{"compound": "monoclinic HfO2", "space_group": "P21/c", "system": "Nb on Hf's site next to a vacancy of O, charge -1, spin 1, on the O site with 4 Hf at a mean 2.20 Å, about C1 symmetry, nucleus: Hf with 6 O at 2.00 to 2.27 Å, 3.28 Å from the atom with the most spin", "method": "PBEsol on HSE06 geometries", "remark": "hardly checked against measurements for such a metal; the isotropic part lacks core polarization", "isotropic component of the ¹⁷⁷Hf hyperfine tensor [MHz]": -8.38, "¹⁷⁷Hf anisotropic hyperfine parameter b (A∥ = a + 2b) [MHz]": -0.91}
{"compound": "ordered Hf0.5Zr0.5O2", "space_group": "Pc, No. 7", "system": "La dopant on a Zr site paired with a C dopant on an O site (La_Zr–C_O), polar orthorhombic phase, Hf and Zr in alternate (001) planes, charge 0, spin 1/2, on the O site with 1 Hf and 2 Zr at a mean 2.11 Å, about C1 symmetry, nucleus: Hf with 6 O at 1.99 to 2.28 Å and 1 C at 2.16 Å, 2.16 Å from the atom with the most spin", "method": "PBEsol on HSE06 geometries", "remark": "the isotropic part lacks core polarization", "isotropic component of the ¹⁷⁷Hf hyperfine tensor [MHz]": -11.8, "¹⁷⁷Hf anisotropic hyperfine parameter b (A∥ = a + 2b) [MHz]": 0.45}